Ge₃Si₅ (space group C2/c) was studied in HSE06@PBE, where its calculated largest energy gap near the Fermi level equals 1.113 eV and its calculated energy gap between occupied and unoccupied states equals 1.113 eV.

A Nb dopant on a W site (Nb_W) in MoWO₆ (space group P4cc) (1 in 4) was studied in DFT (r2SCAN) (remark: doubtful: the moment doesn't fit the electron count, so bands are partly filled on this k-mesh), where its calculated largest energy gap near the Fermi level equals 0.378 eV and its calculated energy gap between occupied and unoccupied states equals 0.000 eV.

A neutral S vacancy defect (Vac_S) in a sheet of WSSe (36-atom cell) was studied in DFT-PBEsol, where its calculated largest energy gap near the Fermi level equals 1.326 eV and its calculated energy gap between occupied and unoccupied states equals 1.326 eV.

Within DFT (r2SCAN), Cu2AlGaSe4 (space group I-4) is found to have a calculated largest energy gap near the Fermi level of 0.985 eV and a calculated energy gap between occupied and unoccupied states of 0.985 eV. When CuAl0.5Ga0.5Se2 (alloy) is measured, the band gap is 2.21 eV (single crystal, 10 K, from A exciton series, wavelength-modulated reflectivity).